Calculated properties

crystal	space group	case	method	distance from the Sc atom to its nearest neighbour, N (charge 0) [Å]	displacement of the Sc atom from the lattice site (charge 0) [Å]
ordered In$_{0.125}$Al$_{0.875}$N	No. 8	point defect Sc$_{Al}$, atomically ordered alloy, substitution at the 2a Wyckoff site, 4 neighbouring N atoms, average site–N distance 1.91 Å	HSE06	2.04	0.04